| Formula | Symmetry | Theory | Result |
|---|---|---|---|
| KAc2IrO6(O2) | P2/m | r2SCAN | formation energy per atom -2.03 eV atom⁻¹ |
| lanthanum silver nitride (La4Ag2N) | I4/mmm | r2SCAN | bulk resistivity times mean free path along the axis where the product is largest 37.0 ×10⁻¹⁶ Ω m²; transport spin polarization 0.0 % |